DFT results

orthorhombic bromine trifluoride (BrF3) (#19) was studied in r2SCAN+D4, where its formation enthalpy equals -0.93 eV atom⁻¹.

trigonal Ca2 F2 S1 (#164) was studied in DFT-r2SCAN, where its theoretical density equals 2.89 g/cm³, its formation energy ΔEcp relative to the most competing phases equals 35 meV per atom and its E_coh equals 5.27 eV atom⁻¹.

tetragonal Na1 Sn1 (#123) was studied in PBEsol with the coupling to phonons, where its γ equals 3.19 mJ/(mol K²).

Within DFT-r2SCAN, tetragonal Ba2 F1 O3 Sc1 (#107) is found to have a formation enthalpy of -3.54 eV atom⁻¹.

tetragonal Au2 Y3 (#127) was studied in DFT-PBEsol, where its theoretical density equals 9.01 g/cm³ and its density of states at the Fermi energy equals 1.20 per eV per atom.

Within DFT-r2SCAN, hexagonal In2 Y1 (#191) is found to have a theoretical density of 7.00 g/cm³, an E_coh of 3.52 eV atom⁻¹ and a density of states at the Fermi energy of 0.446 per eV per atom.

orthorhombic Br1 Ge1 I1 (#62) was studied in r2SCAN+rVV10, where its theoretical density equals 4.77 g/cm³ and its E_coh equals 2.74 eV atom⁻¹.

Within r2SCAN+rVV10, hexagonal Na1 Nb1 Te2 (#194) is found to have a theoretical density of 6.14 g/cm³ and a formation energy ΔEcp relative to the most competing phases of 18 meV per atom.